Computed values

According to PBEsol on HSE06 geometries, an O vacancy (charge +2; 0.2 Å into the amorphous InGaZnO4 from the interface; nearest its centre are O at 1.7 Å, Al at 2.1 Å and Zn at 2.3 Å) in a stack of a-Al2O3/a-InGaZnO4 stack (remark: atoms' shifts narrowly missed their lab check; one small model of the interface; includes a wider rearrangement of the stack) has an initial-state O 1s XPS shift produced by the defect at a single atomic site 3.4 Å from its center of 0.60 eV, an initial-state Zn 2p XPS shift produced by the defect at a single atomic site 3.4 Å from its center of 0.27 eV, an initial-state O 1s XPS shift produced by the defect at a single atomic site 3.5 Å from its center of 0.42 eV and an initial-state O 1s XPS shift produced by the defect at a single atomic site 3.7 Å from its center of 0.63 eV.